DFT results

Crystal & Symmetry & System & Functional & Remark & Result \\
\hline
fluorite-type LuH2 & Fm-3m & (110) surface, 8.8 Å film & PBE & - & DOS within ~0.2 eV of E$_F$ 0.237 states/eV per atom \\
ordered Ba$_{0.5}$Sr$_{0.5}$Al$_4$ & #12 & neutral missing Al atom (VAl) (site 1 of 3), supercell size: 30 atoms & PBE & - & mean radial shift ⟨Δr⟩ of the defect's first neighbours (negative if inward) -0.102 Å; greatest distance moved by any host atom 0.166 Å \\
WTaS$_2$Se$_2$ & #156 & neutral Ta-on-W antisite (TaW), supercell size: 24 atoms & r²SCAN+D3(BJ) & doubtful & DOS within ~0.4 eV of E$_F$ 0.441 states/eV per atom \\
Nb$_4$Si$_3$C & #221 & - & PET-OMAD-S (machine-learned potential) & - & G$_H$ 72.85 GPa; E$_{Hill}$ 192.4 GPa; highest zone-center phonon frequency of the computed cell 437.9 cm^-1 \\